{"formula": "individual Mn atom on the (111) surface of Al", "xc": "r²SCAN+rVV10", "nearest Al neighbor distance in the transition-state geometry of the most favorable hop [angstrom]": 2.60, "height above the topmost atom of the clean surface at the saddle point of the lowest-barrier hop [angstrom]": 2.03, "unsigned Hirshfeld spin moment of the adatom in the transition state for the easiest hop [μB]": 4.75}